Simulation summary

Q: What does optB88-vdW//rev-vdW-DF2 give for CH3NC(ads) → CH3N(ads) + C(ads) on Mo(321) (remark: the same calculation in rev-vdW-DF2 missed its lab check)?
A: The activation barrier from the adsorbed reactant is 0.80 eV.

Q: What does optB88-vdW//rev-vdW-DF2 give for the reaction RuO* → Ru* + O* on Ru(10-15) (remark: the same calculation in rev-vdW-DF2 missed its lab check)?
A: The activation barrier from the adsorbed reactant is 0.76 eV.

Q: What does rev-vdW-DF2 give for the reaction RhCp(CO)2* → Rh(CO)2* + (Cp)* on Rh(111) precovered with 12.7 H per nm² (cell cross-section 1.57 nm^2) (remark: this method missed its lab check on clean surfaces' barriers; DFT didn't follow the whole path)?
A: The activation barrier from the adsorbed reactant is 0.61 eV and the energy of the transition state relative to the gas-phase reactant is -1.97 eV.